First-principles data

Crystal & Case & Functional & Remark & Lowest unoccupied level of the slab (after the step, with any gaseous product gone, relative to vacuum) [eV] \\
\hline
(111)-oriented silicon in which every top surface atom carries one H atom & etch step (*Si)SiH3 + HF(g) + H2O(g) → *SiH + H2O(g) + SiH3F(g) (HF breaking the last Si-Si back bond, with H2O as the proton's relay), lateral cell size: 1.15 nm² & HSE06-D3(BJ)//r2SCAN+rVV10 & its k-points omit Γ, so the gap may be too wide & -3.42 \\
(111)-oriented germanium in which every top surface atom carries one Cl atom & etch step (*Ge)3GeCl + HF(g) → (*Ge)3GeF + HCl(g) (HF replacing Cl), lateral cell size: 1.25 nm² & HSE06-D3(BJ)//r2SCAN+rVV10 & its k-points omit Γ, so the gap may be too wide & -4.90 \\
hydroxylated monoclinic HfO2(-111), with 2.3 terminal OH and 2.3 bridging OH per nm² & reaction O-H* + AlMe2Cl → O-AlMeCl* + CH4 (first ligand exchange), computational cell spanning 1.31 nm^2 & HSE06-D3(BJ)//r2SCAN+rVV10 & - & -1.96 \\
NH$_2$/NH-terminated β-Si$_3$N$_4$(0001) (6.0 NH$_2$/nm², 6.0 NH/nm²) & etch step (*N)2(*NH)Si(OH) + HF(g) → (*N)2(*NH)SiF + H2O(g) (HF replacing OH), lateral cell size: 1.50 nm² & HSE06-D3(BJ)//r2SCAN+rVV10 & - & -0.74 \\
α-cristobalite SiO2(101) with 4.9 single silanols per nm² & reaction O-SiH2(NEt2)* + NH2 → O-SiH(NEt2)* + NH3 (hydrogen abstraction by a radical; following O-H* + SiH2(NEt2)2 → O-SiH2(NEt2)* + HNEt2; the grafted Si is bonded to one O of the surface), 1.63 nm² cell & HSE06-D3(BJ)//r2SCAN+rVV10 & - & -2.42 \\